{"compound": "rhombohedral LaNiO₃", "method": "r2SCAN+U", "compliances at 0 K (S11 + S12) [1/TPa]": 3.38, "compliances at 0 K (S13) [1/TPa]": -1.29, "compliances at 0 K (S33) [1/TPa]": 4.39}
{"compound": "tetragonal ZrCuSiP", "space_group": "P4/nmm", "method": "r²SCAN", "compliances at 0 K (S11 + S12) [1/TPa]": 3.43, "compliances at 0 K (S13) [1/TPa]": -1.38, "compliances at 0 K (S33) [1/TPa]": 5.75}
{"compound": "Ca2YW2O8(AsO4)", "space_group": "I41/a", "method": "r²SCAN", "compliances at 0 K (S11 + S12) [1/TPa]": 4.45, "compliances at 0 K (S13) [1/TPa]": -1.92, "compliances at 0 K (S33) [1/TPa]": 8.13}
{"compound": "Ta₃AlC₂ MAX phase", "method": "r²SCAN", "compliances at 0 K (S11 + S12) [1/TPa]": 2.05, "compliances at 0 K (S13) [1/TPa]": -0.71, "compliances at 0 K (S33) [1/TPa]": 3.05}
{"compound": "tetragonal Ga₂Te₅ (digallium pentatelluride)", "space_group": "I4/m", "method": "r2SCAN+rVV10", "compliances at 0 K (S11 + S12) [1/TPa]": 20.4, "compliances at 0 K (S13) [1/TPa]": -3.13, "compliances at 0 K (S33) [1/TPa]": 15.0}
{"compound": "tetragonal double perovskite Sr₂GaSbO₆", "method": "r²SCAN", "compliances at 0 K (S11 + S12) [1/TPa]": 4.04, "compliances at 0 K (S13) [1/TPa]": -1.97, "compliances at 0 K (S33) [1/TPa]": 5.89}
{"compound": "trigonal ordered Hg₀.₅Cd₀.₅Te", "space_group": "P3m1", "method": "r2SCAN+rVV10", "compliances at 0 K (S11 + S12) [1/TPa]": 13.5, "compliances at 0 K (S13) [1/TPa]": -5.33, "compliances at 0 K (S33) [1/TPa]": 18.1}
{"compound": "orthorhombic ZnAlON", "space_group": "Pmc2₁", "method": "r²SCAN", "compliances at 0 K (S11) [1/TPa]": 4.03, "compliances at 0 K (S22) [1/TPa]": 4.88, "compliances at 0 K (S33) [1/TPa]": 4.05, "compliances at 0 K (S12) [1/TPa]": -1.39, "compliances at 0 K (S13) [1/TPa]": -0.71, "compliances at 0 K (S23) [1/TPa]": -1.39}